First-principles data

With RPBE//rev-vdW-DF2, we obtain for Co(cyclo[C(CHCH3)CHCHCHCH]) adsorbed on Co/Si-terminated CoSi2(110) (remark: the same calculation in rev-vdW-DF2 missed its lab check; the surface itself rearranges) a formation energy (against Co(s), CH4(g) and H2(g)) of 7.66 eV. With HSE06, we obtain for interstitial O near the SiO2/Si0.5Ge0.5(001) interface, with Si0.5Ge0.5 strained to match Si (0.3 Å into the amorphous SiO2 from interface 1, bonded to 2 Si at charge 0, bonded to 2 Si at charge -2, Fermi level at the VBM of Si0.5Ge0.5, against O2 molecules) (remark: one site in one model; not checked against measurements) a formation energy (charge 0) of -3.73 eV. Calculations on CH3CNCH2(ads) on the mixed Ni–Si termination of NiSi(010) (unit cell edges b < a < c) with rev-vdW-DF2 (remark: this method missed its lab check) yield a formation energy (against CH4(g), NH3(g) and H2(g)) of 2.32 eV. With optB88-vdW//rev-vdW-DF2, we obtain for Ni(CH2CHCH)Cp adsorbed on Al-terminated Ni2Al3(10-11) (remark: the same calculation in rev-vdW-DF2 missed its lab check; some starts fell apart, so it may be short-lived) a formation energy (against Ni(s), CH4(g) and H2(g)) of 6.56 eV. Calculations on In on P's site near the interface of Al2O3 on In-terminated InP(001) (4.7 Å into the InP from interface 2, the lower cation-terminated (001) face of InP against Al2O3, at a site bonded to 4 In, Fermi level at the VBM of InP, against tetragonal In and black P) with HSE06 (remark: one site in one model; a hybrid's energy for a metal is a doubtful reference; not checked against measurements) yield a formation energy (charge +2) of 1.68 eV, a formation energy (charge +1) of 2.25 eV, a formation energy (charge 0) of 2.76 eV, a formation energy (charge -1) of 3.73 eV and a formation energy (charge -2) of 5.14 eV. With r2SCAN, we obtain for near-interface oxygen vacancy in a-HfO2/a-Al2O3 (layer: amorphous Al2O3, distance from interface 1: 0.1 Å, bonded atoms: 1 Al + 2 Hf, Fermi level: VBM of a-HfO2, reference: O2 molecules) (remark: one site in one model; the defect moves or rebonds away from this site; a lower structure may be missing; not checked against measurements) a formation energy (charge +2) of -1.23 eV. With rev-vdW-DF2, we obtain for cyclo[C(CC)CCCHCH]* on Al/Ru-terminated RuAl(110) (remark: this method missed its lab check) a formation energy (against CH4(g) and H2(g)) of 8.71 eV. With HISS, we obtain for an O vacancy near the interface of HfO2/SiO2 on Si(001) (model 2) (1.1 Å into the amorphous HfO2 from interface 3, the second interface of SiO2 with HfO2, at a site bonded to 2 Hf + 1 Si, Fermi level at the VBM of Si, against O2 molecules) (remark: one site in one model; includes a wider rearrangement of the stack; not converged with the cell's size; a lower structure may be missing; not checked against measurements) a formation energy (charge +2) of 4.29 eV. With optB88-vdW//rev-vdW-DF2, we obtain for CH3NCH adsorbed on the ZrAl3(110) surface, D0₂₃ structure, Al-terminated (remark: the same calculation in rev-vdW-DF2 missed its lab check) a formation energy (against CH4(g), NH3(g) and H2(g)) of 1.52 eV. With r2SCAN+rVV10//rev-vdW-DF2, we obtain for CH3NCH adsorbed on Al/Cu-terminated η2-CuAl(001) (axes b < c < a) (remark: the same calculation in rev-vdW-DF2 missed its lab check) a formation energy (against CH4(g), NH3(g) and H2(g)) of 1.94 eV. With HSE06, we obtain for interstitial O in amorphous In-Zn oxide (In:Zn = 2:1) (at a site where it rests at charge 0 as a peroxide ion, with O bonded to In at 2.21 Å, In at 2.27 Å, In at 2.27 Å, and O bonded to In at 2.09 Å, In at 2.36 Å, In at 2.64 Å, Fermi level at the conduction band minimum, against ½O2) (remark: a learned potential made the glass; not checked against measurements, and a related check on crystals missed; one site in one model; includes a lasting rearrangement of the glass) a formation energy (charge -2) of -0.54 eV. With HISS, we obtain for Ga on Hf's site near the interface of amorphous HfO2 on amorphous InGaZn4O7 (1.0 Å into the amorphous HfO2 from interface 1, at a site bonded to 7 O, Fermi level at the VBM of amorphous InGaZn4O7, against α-Ga and hcp Hf) (remark: one site in one model; includes a wider rearrangement of the stack; not converged with the cell's size; a hybrid's energy for a metal is a doubtful reference; not checked against measurements) a formation energy (charge +1) of 5.31 eV. Calculations on TaHCp2(NH) adsorbed on N-terminated ε-TaN(10-11) with optB88-vdW//rev-vdW-DF2 (remark: the same calculation in rev-vdW-DF2 missed its lab check) yield a formation energy (against Ta(s), CH4(g), NH3(g) and H2(g)) of 6.02 eV. Calculations on atomic silicon adsorbed on rhodium (211) with silicon preadsorbed at 4.5 atoms/nm² (1.78 nm² surface supercell) with optB88-vdW//rev-vdW-DF2 (remark: the same calculation in rev-vdW-DF2 missed its lab check on clean surfaces) yield a formation energy (against SiH4(g) and H2(g)) of -1.46 eV. With rev-vdW-DF2, we obtain for IrO(chd) adsorbed on Ir(100) (chd: 1,3-cyclohexadiene) (remark: this method missed its lab check) a formation energy (against Ir(s), CH4(g), H2O(g) and H2(g)) of 5.02 eV. With HISS, we obtain for interstitially incorporated F close to where the SiO2 film meets the Si(001) substrate in model 2 (1.3 Å inside the Si at interface 1, bonds to 2 Si in the +1 charge state and to 1 Si in the -1 charge state, Fermi level at Si VBM, against molecular F2) (remark: one site in one model; includes a wider rearrangement of the stack; its rebonding leaves an atom further out short of a bond; the defect moves or rebonds away from this site; its depth differs with its charge; not checked against measurements) a formation energy (charge -1) of -2.77 eV. With rev-vdW-DF2, we obtain for SiF on the (111) surface of platinum (remark: this method missed its lab check) a formation energy (against HF(g), SiH4(g) and H2(g)) of -3.53 eV. With HISS, we obtain for an O vacancy near the interface of an amorphous Al2O3 layer on a MoS2 monolayer (a-Al2O3, distance to interface 2: 4.8 Å, site coordination: 3 Al, EF = E_VBM(ML MoS2), reference: O2 molecule) (remark: one site in one model; not checked against measurements) a formation energy (charge +1) of 3.79 eV and a formation energy (charge 0) of 7.22 eV. With HSE06, we obtain for interstitial O near the interface of SiO2 on the polar faces of 4H-SiC (0.6 Å into the amorphous SiO2 from interface 2, the C face, (000-1), of 4H-SiC against SiO2, bonded to 2 Si at charge 0, bonded to 2 Si at charge -2, Fermi level at the VBM of 4H-SiC, against O2 molecules) (remark: one site in one model; the defect moves or rebonds away from this site; not checked against measurements) a formation energy (charge 0) of -2.20 eV. With HISS, we obtain for Ti on Si's site near the interface of pseudomorphic Si0.75Ge0.25 on Si(001) (2.1 Å into the Si0.75Ge0.25 from interface 1, at a site bonded to 4 Si, Fermi level at the VBM of Si0.75Ge0.25, against hcp Ti and Si) (remark: one site in one model; a hybrid's energy for a metal is a doubtful reference; not checked against measurements) a formation energy (charge 0) of 2.01 eV and a formation energy (charge -1) of 2.66 eV. With RPBE//rev-vdW-DF2, we obtain for Rh(CH2CHCH2) adsorbed on Si-terminated MnP-type RhSi(011) (axes b < a < c) precovered with 15.2 Si per nm² (1.58 nm² cell) (remark: the same calculation in rev-vdW-DF2 missed its lab check on clean surfaces) a formation energy (against Rh(s), CH4(g) and H2(g)) of 2.28 eV and a change in adsorption energy from the clean surface (positive if weaker) of -0.54 eV. With r2SCAN+rVV10//rev-vdW-DF2, we obtain for C2(ads) on O-precovered Ru(10-15) with an O areal density of 8.9 × 10^14 cm⁻² (1.35 nm² surface supercell) (remark: the same calculation in rev-vdW-DF2 missed its lab check on clean surfaces; the layer rearranges into a higher form than its reference, and a lower one may exist; the search may have missed a lower arrangement of the layer) a formation energy (against CH4(g) and H2(g)) of 3.72 eV and a change in adsorption energy from the clean surface (positive if weaker) of 1.63 eV. With RPBE//rev-vdW-DF2, we obtain for atomic Si adsorbed on Si-terminated Mo3Si(110) precovered with 5.9 O per nm² (1.35 nm² surface supercell) (remark: the same calculation in rev-vdW-DF2 missed its lab check on clean surfaces) a formation energy (against SiH4(g) and H2(g)) of 0.00 eV and a change in adsorption energy from the clean surface (positive if weaker) of 0.29 eV. With HISS, we obtain for gallium vacancy in the vicinity of the interface between a pseudomorphic Al0.25Ga0.75N layer and GaN(0001) (6.2 Å into GaN from interface 1, Ga-face (0001) GaN against Al0.25Ga0.75N, site bonded to 4 N, EF at the GaN VBM, μ_Ga from α-Ga) (remark: one site in one model; a hybrid's energy for a metal is a doubtful reference; not checked against measurements) a formation energy (charge 0) of 8.05 eV, a formation energy (charge -1) of 9.79 eV, a formation energy (charge -2) of 12.06 eV and a formation energy (charge -3) of 14.76 eV.